Simulation summary

## CaMn2O4 (I41/a, No. 88)
r2SCAN+U results
NV (300 K): 8.5e+19 per cm³
splitting between the top valence band and the next same-spin band: 0.06 eV
E_VBM − E_VBM(opposite spin): 1.03 eV

## Fr2NpS3 (C2/c)
r2SCAN+rVV10 results
NV (300 K): 2.8e+20 per cm³
splitting between the top valence band and the next same-spin band: 0.56 eV
E_VBM − E_VBM(opposite spin): 1.03 eV